| Formula | Symmetry | System | Theory | Remark | Result |
|---|---|---|---|---|---|
| free-standing α-Al2O3 in the corundum structure (R-3c, (01-12) slab, thickness = 8 cation layers) | - | planes indexed using lattice constants 4.8, 4.8, 13.0 Å, after adsorption of 1 HF on each face of the 24 Å² cell | r²SCAN+rVV10 | not checked against measurements; sensitive to the arrangement of H; the k-mesh can miss a band edge | average ionization potential of the two surfaces 8.14 eV; electron affinity averaged over both surfaces 2.53 eV; calculated bandgap energy (counting any surface states) 5.61 eV |
| non-crystalline InGaZnO4 formed by cooling at 3 kelvin per picosecond | - | O atom (bonded to 1 Ga and 2 Zn at 1.83 to 1.95 Å) (the lower in coupling of 2 such), defect-free, melt-quenched sample 2 | r²SCAN with semicore states | such values missed their lab check; a learned potential made the glass | oxygen-17 quadrupolar coupling C_Q 4.77 MHz |
| Hf0.5Zr0.5O2:Al,Ta (3.12 and 3.12 cat%, respectively) in the monoclinic P21/c phase | - | zero stress, one Hf15Zr15AlTaO64 special quasirandom structure (SQS) | r²SCAN+rVV10 | not checked against measurements | arithmetic mean of the Voigt and Reuss bulk moduli 185 GPa; Hill shear modulus, GH 96 GPa |
| aqueous-phase Si–C scission by OH⁻ in the Si(OH)3-CH2SiH3 cluster model of SiC or SiCO | - | no further explicit waters, etchant at 1 mol/L, associative path | ωB97M-V/SMD//B3LYP-D4 | this method missed its lab check; with so few waters the separated reactants lie too high, so the etchant seems too reactive | activation free energy at 25 °C (largest rise from the reactants or any earlier minimum) 82.8 kJ mol⁻¹; decadic logarithm of the Eyring–Polanyi rate per bond in s⁻¹ at 25 °C with etchant at 1 mol dm⁻³ -1.7; common logarithm of the per-bond second-order rate constant k2 in L mol⁻¹ s⁻¹ (Eyring theory, 25 °C, infinite dilution) 6.4 |
| rhombohedral LaAlO3 | R-3c | Cu migration by the interstitial mechanism, path: the lowest for long-range travel, charge +1 | HSE06 hybrid DFT | rough, as the host's stress is far from linear; a rival form or path lies close; an unconfirmed saddle; not checked against measurements | lowest eigenvalue of the saddle-point elastic dipole tensor relative to the orientation-averaged ground state (positive for lattice expansion) -0.3 eV; intermediate principal value of the saddle-point elastic dipole tensor relative to the orientation-averaged ground state (positive = expansive) 4.7 eV; largest principal value of the saddle-point elastic dipole tensor relative to the orientationally averaged ground-state dipole tensor (positive for lattice expansion) 11.0 eV |
| Nb | Im-3m, cubic | self-supporting film (orientation (110), thickness 0.94 nm), thickness 4 ML, temperature 300 K, current direction [001] | PBEsol on rescaled r²SCAN geometries | not checked against measurements | width-normalised ballistic conductance for a chemical potential shift of -0.2 eV 21.4 G₀/nm; width-normalised ballistic conductance for a chemical potential shift of -0.1 eV 21.3 G₀/nm; width-normalised ballistic conductance for a chemical potential shift of +0.1 eV 19.1 G₀/nm; width-normalised ballistic conductance for a chemical potential shift of +0.2 eV 17.8 G₀/nm |
| gas-phase reaction [ZnClBr]2 → 2 ZnClBr | - | - | r²SCAN-D4//PBE0-D3(BJ) | not checked against measurements | heat of dissociation at 298 K 92.1 kJ mol⁻¹ |
| amorphous InGaO_x (In/Ga = 2/1) | - | O atom (bonded to 3 In; 2.26 Å from the defect) at an O vacancy (charge +2; the missing O was bonded to 3 In and 1 Ga; nearest metals Ga at 2.1 Å, In at 2.2 Å, In at 2.6 Å, In at 2.6 Å and Ga at 3.3 Å) | LAK on r²SCAN geometries | such values missed their lab check; a learned potential made the glass | oxygen-17 quadrupolar coupling C_Q 5.50 MHz |
| amorphous Si2N2O (1.7 NH2/nm², 3.4 OH/nm², 3.4 NH/nm²) | - | reaction NH2* + aniline → NHPh* + NH3, 1.18 nm² periodic slab, gas held at 10 Pa | transition-state theory on HSE06-D3(BJ)//r²SCAN+rVV10 | r2SCAN+rVV10 missed its lab check on sticking probabilities; a lower path may exist; its edge-sharing tetrahedra may be unusually reactive; one patch of a glass that a learned potential made; the slab has a lower form | log10 of the net rate per site in s⁻¹ at 150 °C, ignoring competing reactions -10.5; log10 of the net rate per site in s⁻¹ at 250 °C, ignoring competing reactions -8.8; log10 of the net rate per site in s⁻¹ at 350 °C, ignoring competing reactions -7.7; log10 of the net rate per site in s⁻¹ at 450 °C, ignoring competing reactions -6.8 |
| substrate-free Hf0.5Zr0.5O2 film 6 cation layers thick, cut parallel to the (100) plane of the monoclinic P21/c crystal | - | alternating planes of hafnium and zirconium, uptake of 4 H2O per 27 Å² cell on each face | HSE06 on r²SCAN+rVV10 geometries | not checked against measurements | energy with respect to the bulk monoclinic (P21/c) phase and isolated H2O at 0 K -176.0 meV per cation |
| one Co atom on free-standing monolayer h-BN with a single B vacancy | - | - | rev-vdW-DF2 on r²SCAN+rVV10 geometries | not checked against measurements; assumes that the spin changes freely; leaving the opening costs more | cross-layer diffusion barrier starting at the landing site 1.23 eV |
| Tc–Bi pair (neutral atoms, isolated) | - | unrestricted formalism, lowest electronic state obtained | scalar-relativistic r²SCAN | - | net number of unpaired electrons at 0.4 Å 0.00; net number of unpaired electrons at 0.45 Å 2; net number of unpaired electrons at 0.6 Å 0.00; net number of unpaired electrons at 0.7 Å 0.00; net number of unpaired electrons at 0.8 Å 0.00; net number of unpaired electrons at 0.9 Å 0.00 |
| thermal ALD of Ru on Ru(0001) from RuOF4, then CH3CH2OH | - | doses: 10 Pa for 2 s then 100 Pa for 10 s, with 5 s purges | a mean-field microkinetic model on RPBE//rev-vdW-DF2 (worse than guessing on published processes) | this model missed its lab check; etching; that may be false, as this functional puts deposition too far uphill; etching may be this functional's error | net growth per cycle (GPC) of Ru at 400 °C -1.6 atoms/nm² |
| β-Si3N4(0001) surface bearing 6.0 OH and 6.0 NH per nm², with adsorbed HCl | - | undissociated, 0.67 molecules/nm² | r²SCAN+rVV10 | not checked against measurements; the surface is metastable, as it has a lower form | electronic adsorption energy ΔE_ads, exothermic negative -0.36 eV |
| bare (110) face of molybdenum | - | reaction MoO2Cl2 → MoO2Cl* + Cl* at a full inhibitor layer of ethanol (bound by EtOH → C2H5O* + ½ H2; 5.9 per nm²), 1.54 nm² periodic slab, gas held at 10 Pa | transition-state theory on optB88-vdW//r²SCAN+rVV10 | not checked against measurements; from a constrained structure, not a true saddle; the inhibitors move aside, over an unknown barrier; the top may be a constrained point on the way into the layer; with estimated vibrations | log10(k_−1/s⁻¹) for the reverse step at 400 °C 0.4; base-10 logarithm of the reactive sticking coefficient, 400 °C -0.3 |
| an O vacancy holding one H in amorphous In-Ga-Zn oxide (In:Ga:Zn = 1:1:4) | - | mean over 3 sites with 4 Zn around the site, Fermi level at the conduction band minimum, against ½O2 and ½H2 | HSE06 hybrid DFT | a learned potential made the glass; not checked against measurements; some of its traps are shallow in r2SCAN, and may ionise in a larger cell | E_form, charge state -1 4.88 eV |
| gaseous HfCpMe3 | - | name: (cyclopentadienyl)trimethylhafnium | ωB97M-V//ωB97X-D3(BJ) | - | positive-ion energy change on relaxing from the neutral's geometry -0.66 eV |
| HCN on Si-terminated NiSi2(111) | - | - | rev-vdW-DF2 | - | ΔZPE of adsorption 0.07 eV; total net Bader charge summed over the adsorbate atoms -1.26 e; adsorbate-induced work function change, one adsorbate per 1.15 nm² 0.03 eV; maximum harmonic vibrational wavenumber of the adsorbate 2917 cm^-1 |
| amorphous SiO2 with 4.1 OH per nm² | - | reaction O-[C4H12NSi]* + MoO2Cl2 → O-MoOCl2(O[C4H12NSi])* at a full inhibitor layer of bis(dimethylamino)dimethylsilane (bound by SiMe2(NMe2)2 + H* → SiC4H12N* + C2H7N; 2.1 per nm²), less one molecule per cell,, 1.45 nm² cell, gas at 10 Pa | transition-state theory on rev-vdW-DF2//r²SCAN+rVV10 | not checked against measurements; from a constrained structure, not a true saddle; one patch of a glass that a learned potential made; the reference layer relaxed to a lower form; the slab has a lower form; with estimated vibrations | log10(k/s⁻¹) from the adsorbed state at 400 °C 0.7 |
| TaCl4(OAc)⁺ → TaCl4⁺ + OAc (gas phase) | - | - | ωB97M-V//ωB97X-D3(BJ) | not checked against measurements | fragmentation energy at 0 K 1.58 eV |
| process SiF4(g) + e⁻ → SiF3(g) + F⁺(g) + 2e⁻ | - | - | B2GP-PLYP-D3(BJ)//ωB97X-D3(BJ) | not checked against measurements | thermochemical threshold at 0 K 24.32 eV |
| Al3Zr | I4/mmm, tetragonal | Al vacancy (V_Al), Wyckoff site of multiplicity 4, site symmetry mmm., D0_23 structure | r²SCAN + dilute-defect thermodynamics | this method missed its lab check on diffusion in compounds | effective formation energy at 300 °C in the stoichiometric crystal 1.71 eV; effective formation energy at 300 °C with 0.2 at.% excess Al 2.24 eV; effective formation energy at 300 °C with 0.2 at.% excess Zr 1.30 eV |
| Si | - | interstitial F adjacent to substitutional Sb (F_i–Sb_Si), charge 0, atom: Sb with 4 Si at 2.56 to 2.71 Å, part of the defect | r²SCAN ΔSCF | such values missed their lab check, which had only other elements; one k-point can split like atoms by about 0.3 eV | Sb 3d core-level shift with respect to Sb_Si in the +1 charge state -0.68 eV; initial-state contribution to the Sb 3d core-level shift relative to substitutional Sb on the Si site in charge state +1 -0.68 eV; final-state contribution to the Sb 3d core-level shift relative to Sb on the Si site in charge state +1 0.00 eV |
| C–Na pair (neutral atoms, isolated) | - | lowest-energy state found, with respect to the isolated atoms | scalar-relativistic LDA | not checked against measurements | interaction potential at an internuclear distance of 1.3 Å 5.596 eV; interaction potential at an internuclear distance of 1.4 Å 3.363 eV; interaction potential at an internuclear distance of 1.5 Å 1.409 eV; interaction potential at an internuclear distance of 1.6 Å -0.011 eV; interaction potential at an internuclear distance of 1.8 Å -1.659 eV; interaction potential at an internuclear distance of 2 Å -2.323 eV |